Computed values

HISS run on carbon dangling bond with three silicon back bonds near the interface between SiO2 and the polar surfaces of 4H-SiC, 0.8 Å into the 4H-SiC from interface 2, the C face, (000-1), of 4H-SiC against SiO2, total charge +1, reaction: C-H + H in a bond of the channel → bare C + H2 (remark: one path at one site in one model; an end point may not be fully relaxed; the same calculation in HSE06 missed its lab check) finished: energy of the final state relative to the neutral dangling bond alone, H2 in the gas and a hole at the valence edge of 4H-SiC = 0.07 eV
HSE run on Si DB backed by three C atoms near the 4H-SiC(0001)/Al2O3 interface, 0.9 Å into the 4H-SiC from interface 1, the Si face, (0001), of 4H-SiC against Al2O3, total charge +1, reaction: Si-H + H on an anion → bare Si + H2 (remark: one path at one site in one model; the end was held apart, and is no minimum; the H2 is bound to the site; this method missed its lab check) finished: energy of the final state relative to the neutral dangling bond alone, H2 in the gas and a hole at the valence edge of 4H-SiC = -1.48 eV